At the r2SCAN meta-GGA level, an O atom (bonded to 1 In and 2 Ga; 3.39 Å from the defect) at an O vacancy (charge +2; the missing O was bonded to 2 Ga and 1 Zn; nearest metals Zn at 2.6 Å, Ga at 2.9 Å, Ga at 3.0 Å, Zn at 3.1 Å and Zn at 3.2 Å) in amorphous In-Ga-Zn oxide (In:Ga:Zn = 1:1:2) (remark: not checked against measurements; a learned potential made the glass; includes a lasting rearrangement of the glass; without the cell's charged background, about 0.2 eV higher per unit of positive charge; with the core hole its sign may differ) shows an initial-state chemical shift of the O 1s binding energy from its mean in the defect-free film of 0.81 eV and an initial-state O 1s core-level shift (CLS) from the same atom's binding energy in the pristine structure of 0.03 eV. According to r2SCAN+rVV10, the ZrN(100) surface carrying 14.3 adsorbed chlorine atoms per nm², with no adsorbates beforehand (surface unit cell of 0.84 nm²) (remark: a rebuilt layer, which a real surface needn't reach; its electronic state is in doubt; the slab may be too thin; this coverage is unstable against its neighbours, or a lower structure was missed) has a number of back bonds broken in the simulation cell of 10. At the rev-vdW-DF2 level, the band of the wag of SiH2 bonded to Ge and Si (mixed with the twist of SiH2 bonded to Ge and Si; rock of SiH3 bonded to Si; one mode per cell) at the reacting site after the step Si2H6(g) → Si2H5* + H* (at neighbouring atoms of two dimers in one row (bare Ge and bare Ge)) on clean (2 × 1) Ge(001) surface (2.6 nm² supercell) (remark: the product may have lower forms) shows a harmonic vibrational wavenumber ν̃ of 635 cm⁻¹. According to r2SCAN meta-GGA, S at the N position paired with a vacant B site (S$_{N}$–Va$_{B}$) in c-BN (charge state -2) (remark: such values missed their lab check, which had only other elements) has a mean initial-state B 1s binding energy shift of 3 atoms at 2.2 Å from the defect centre, relative to the pristine crystal of -1.54 eV, a mean initial-state B 1s binding energy shift of 6 atoms at 2.6 Å from the defect centre, relative to the pristine crystal of -1.62 eV and a mean initial-state B 1s binding energy shift of 3 atoms at 3.1 Å from the defect centre, relative to the pristine crystal of -1.72 eV. At the HSE06 ΔSCF on r2SCAN+rVV10 geometries level, a surface Al atom (bonded to 5 O; 2.4 Å below the adsorbate-free surface's top heavy atom) beside intact adsorbed MeOH on bare amorphous Al2O3 (coverage 0.90 per nm²) (remark: one small patch, and a learned potential made the glass; at best metastable, as a reacted form is lower) shows an Al 2p3/2 relative binding energy (substrate line set to zero) of 0.29 eV. At the r2SCAN-D4/SMD//B3LYP-D4 level, the aqueous cleavage of the Si-N bond of Si(NHSiH3)2F-NHSiH3 (a cluster model of silicon nitride) by water (helped by acetic acid) (3 further explicit waters, etchant at 1 mol/L, associative path) (remark: this method missed its lab check; in ωB97M-V/SMD it lies below a neighboring minimum, so is no barrier from that side) shows a Gibbs free energy of TS3 (H transfer) relative to the separated reactants at 25 °C of 12.7 kJ mol⁻¹. According to RPBE + harmonic transition-state theory on rescaled rev-vdW-DF2 geometries and vibrations, N diffusion into the Si-terminated IrSi(011) surface (axes b < a < c, the most weakly bound atom of an adsorbed layer of 5.1 N atoms/nm² (4 per cell), with the others left on the surface, from its most stable site on the surface to that up to 2.15 Å deep) (remark: not checked against measurements; the layer reconstructs the surface, and other reconstructions may be lower; metastable, as a structure with two adatoms bonded lies lower; a whole plane shifted sideways, so it may depend on the slab's size; the saddle leads to a state with another adatom moved) has a log₁₀(k/s⁻¹) at 200 °C of -13.9, a log₁₀(k/s⁻¹) at 300 °C of -9.2 and a log₁₀(k/s⁻¹) at 400 °C of -5.9. According to r2SCAN meta-GGA, Bi at the Σ11 (332)[1-10] symmetric tilt grain boundary in fcc Cu (substituting for Cu 1.1 Å from the boundary plane, one solute atom per 1.20 nm²) (remark: this method missed its lab check) has an energy change on moving the solute from a substitutional site in bulk Cu to the segregation site of -0.81 eV. At the PBEsol on r2SCAN+rVV10 geometries level, a zero-bias MIM junction of FE Hf$_{0.5}$Zr$_{0.5}$O$_2$(001) (Pca2_1) with Mo(110) on both sides (8 cation planes thick, ordered alloy, bcc Mo strained to fit the film, abrupt single-domain model, polarization counted from cubic fluorite, with Zn in place of all the outermost cations and 1 O removed for each outermost cation at its top interface, polarized toward the top interface) (remark: the same calculation in HSE06 missed its lab check; the film became distorted at an interface) shows an n-type SBH (polarization away from the interface) of 1.39 eV, a Schottky barrier for electrons Φ$_{Bn}$ (P toward the contact) of 1.46 eV, a hole injection barrier at the electrode from which the polarization points away of 2.61 eV and a p-type SBH (polarization into the interface) of 2.55 eV. According to r2SCAN ΔSCF, a Ga atom (neighbours O at 1.83, 1.85 and 1.87 Å; H at 1.64 Å; nearest metal Ga at 2.98 Å; 1.64 Å from the defect) at an O vacancy holding two H (charge +2; as one H on metal and a hydroxyl; the missing O was bonded to 2 Ga and 1 Zn; nearest metals Ga at 1.8 Å, Zn at 1.9 Å, Ga at 2.8 Å, Ga at 3.2 Å and In at 3.5 Å) in amorphous indium gallium zinc oxide with an atomic ratio of In:Ga:Zn = 10:1:1 (remark: not checked against measurements; a learned potential made the glass; without the cell's charged background, about 0.2 eV higher per unit of positive charge) has a Ga 2p XPS binding energy shift vs. the mean over Ga atoms in the defect-free film of 0.04 eV. At the r2SCAN on HSE06 geometries level, Al at the Si position paired with F at the O position (Al$_{Si}$–F$_{O}$) in sinoite (Si$_2$N$_2$O) (charge -1, spin 1/2, about C1 symmetry, nucleus: N with 3 Si at 1.72 to 1.75 Å, 1.75 Å from the atom with the most spin) (remark: this charge is never the stable one; in a test radical the isotropic part was over 25% off the all-electron value) shows an a$_{iso}$(¹⁴N) of 9.11 MHz and a ¹⁴N dipolar HFCC A$_{dip}$ (A∥ = A$_{iso}$ + 2A_dip) of 1.10 MHz. At the transition-state theory on HSE06-D3(BJ)//r2SCAN+rVV10 level, the reaction O-SiMe2(NMe2)* + H2O → O-SiMe2(OH)* + HNMe2 (co-reactant's ligand exchange; following O-H* + SiMe2(NMe2)2 → O-SiMe2(NMe2)* + HNMe2; the grafted Si is bonded to one O of the surface) on amorphous InGaZnO4 with 6.9 OH per nm² (1.16 nm² cell) (remark: r2SCAN+rVV10 missed its lab check on barriers; a higher saddle may lie on the way; one patch of a glass that a learned potential made) shows a common logarithm of the barrier-crossing rate constant in s⁻¹, starting from an intermediate, T = 300 °C of 3.6 and a common logarithm of the barrier-crossing rate constant in s⁻¹, starting from an intermediate, T = 400 °C of 4.9. At the HSE06 on r2SCAN+rVV10 geometries level, Ruddlesden-Popper Sr4Ti3O10 ((001) film clamped to the lattice of LaNiO3, space group Cmce) (remark: not checked against measurements; the Ruddlesden-Popper cell can't hold tilts that may lower it) shows a calculated band gap E$_g$ of 3.6 eV. According to binary-encounter-Bethe (BEB) theory on Hartree-Fock orbitals with an ωB97M-V threshold, gaseous ScEt2(OH) (name: diethyl(hydroxo)scandium) (remark: not checked against measurements) has a total electron impact ionisation cross-section at 10 eV of 0.523 Å², a total electron impact ionisation cross-section at 12 eV of 1.25 Å², a total electron impact ionisation cross-section at 15 eV of 2.82 Å², a total electron impact ionisation cross-section at 20 eV of 6.41 Å², a total electron impact ionisation cross-section at 30 eV of 11.6 Å² and a total electron impact ionisation cross-section at 50 eV of 15.9 Å². According to harmonic transition-state theory on optB88-vdW//rev-vdW-DF2, the reaction Sc(Me-amd)3* → Sc(Me-amd)2* + Me-amd* on Al/Sc-terminated Al3Sc(111) precovered with 10.3 Sc per nm² (2.03 nm² cell, Me-amd: N,N'-dimethylacetamidinate) (remark: the same calculation in rev-vdW-DF2 missed its lab check on clean surfaces' barriers; the surface itself rearranges; the program warned about an electronic state; may be too fast, as any rise to the separated fragments isn't counted) has a log10(k$_f$/s⁻¹) at 200 °C of 10.5, a log10(k$_f$/s⁻¹) at 300 °C of 10.9, a log10(k$_f$/s⁻¹) at 400 °C of 11.2 and a log10 of the reactive sticking coefficient at 300 °C of 0.0. At the RPBE//r2SCAN+rVV10 level, the reaction B(C2H5)2* → BH(C2H5)* + C2H4(g) (β-hydride elimination; the group's β H atom goes to the B atom that bore the alkyl) at the two atoms of one dimer (Ge-B(C2H5)2 and Ge-H) on otherwise H-covered Si(001)-2×1, with its top layer of Ge (2.36 nm² surface cell) (remark: not checked against measurements; no saddle was found) shows an energy barrier of 1.14 eV. At the RPBE level, a single Os adatom on Ni(111) (remark: the same calculation in r2SCAN+rVV10 missed its lab check on metal adatoms) shows an adsorption energy relative to the free atom (negative = bound) of -4.580 eV. At the r2SCAN + T-matrix level, Zn at the Ga position (Zn$_{Ga}$) in alpha-Ga$_2$O$_3$ (charge state -1) (remark: not checked against measurements; the defect's scattering is probably a little low; a charged defect's resonance can depend on the cell's size) shows a lowest frequency of resonant phonon scattering, identified from phase shifts, sharp or broad of 4.1 THz. At the optB88-vdW//rev-vdW-DF2 level, adsorbed Al(CH$_3$)$_3$ on Mo(110) with preadsorbed N(CH$_3$)$_2$ at 4.5 per nm² (1.12 nm² surface supercell) (remark: the same calculation in rev-vdW-DF2 missed its lab check on clean surfaces; an adsorbed state may be short-lived; it binds differently on the clean surface) shows a ΔΔE_ads vs. clean surface (positive = weaker binding) of 1.16 eV. At the RPBE ΔSCF on r2SCAN+rVV10 geometries level, an N atom (bonded to 5 Ta of the surface) of reacted NF3 (split into N (on Ta) and 3 × F (on Ta)) on uncovered (110) face of tantalum (at a coverage of 0.81/nm²) (remark: not checked against measurements; other products may be lower) shows a XPS chemical shift of N 1s vs. N bonded to 3 F in NF$_3$(g) (adsorbate-free surface work function added) of -11.84 eV. At the PBEsol ΔSCF on r2SCAN+rVV10 geometries level, an O atom (in C4H10AlO; bonded to C and Al, and to Zn of the surface) of the adsorbed product of the step O-H* + AlMe2(OiPr) → O-AlMe(OiPr)* + CH4 on hydroxyl-terminated wurtzite ZnO(0001) with bridging OH at a surface density of 5.6 nm⁻² (at a coverage of 0.92/nm²) (remark: not checked against measurements; the slab has an unscreened polarization field; the product may have lower forms) shows an O 1s binding energy shift relative to O bonded to C and Al in gas-phase AlMe2(OiPr) of -2.05 eV. At the r2SCAN+rVV10//rev-vdW-DF2 level, cleavage of hydrogen from surface-bound NH$_2$, with NH and H both staying adsorbed, on Mo$_5$Si$_3$(110) terminated by silicon (remark: not checked against measurements) shows an energy change of the surface reaction, each species adsorbed on its own of -0.23 eV. At the r2SCAN+rVV10 level, a 5-atom Ti cluster on Ag(111) (unreacted with the surface) (remark: this method missed its lab check) shows an E(heaped or upright) − E(flat-lying) of -0.32 eV. At the LAK + Landauer transport level, tantalum at a coherent Σ3 (111)[1$\bar{1}$0] twin boundary in face-centered cubic rhodium (substitutional (Rh replaced), solute loading 5.33 atoms per nm²) (remark: the same calculation in r2SCAN missed its lab check on pure metals' clean boundaries; may not be converged) shows a Δγ$_{GB}$ (specific resistance change from the clean GB) of 0.286 fΩ m², a RA product of 0.353 fΩ m², a R̄ of 44.1 % and an area-normalized Landauer conductance of 1.248 ×10¹⁵ S/m².